First-principles data

According to DFT (r2SCAN), orthorhombic TaNb5Mo6 intermetallic in Immm (-1.5% (100) biaxial strain) has a longest distance from Ta to its first shell of neighbours of 2.809 Å and a strain normal to the (100) plane of 1.730 %. At the DFT (r2SCAN) level, monoclinic tantalum titanium silicide (TaTiSi4) in P2/c (-1.5% (100) biaxial strain) shows a longest distance from Ta to its first shell of neighbours of 3.211 Å and a strain normal to the (100) plane of 0.674 %.